Simulation summary

## (001) LiSbS$_2$ surface [C2/c], 8.2 Å thin film
GGA-PBEsol results
ionization potential: 4.47 eV